Al4SSe2Te in No. 156, Bi_{S}, 1 out of 4 | LDA (remark: doubtful: it includes the strain energy of another functional's geometry) | ΔE_sub: 2.78 eV
Al4InNi8SnY2 in No. 12 | PBEsol | isotropic aggregate V_P: 4.884 km/s | v_t (polycrystal): 2.586 km/s | Debye temperature from elastic constants: 347.2 K
CoS6Ti3 in No. 148 | PBEsol | cell volume per atom: 15.6 Å³/atom
Ca3LaPd4 in No. 123, Y_{La}, 1 out of 4 | r2SCAN | a-axis lattice constant: 3.553 Å | c lattice constant: 14.08 Å | average distance from the dopant site to its 8 nearest neighbors: 3.007 Å | relative change in volume per atom: -0.770 %
ordered Mg7In0.5Ga0.5 in No. 123, Pb_{Ga}, 1 out of 4 | r2SCAN (remark: doubtful) | average DOS within approximately ±0.4 eV of the Fermi level: 0.351 states/eV per atom
WPtCu in P4/nmm | PBEsol | theoretical VBM–CBM gap: 0.00 eV
InLa2Si2 in No. 127, Ge_{Si}, 1 out of 12 | r2SCAN | ΔE_sub: -0.26 eV
Al2As4BGa in No. 160 | PBEsol | theoretical HOMO-LUMO gap: 0.174 eV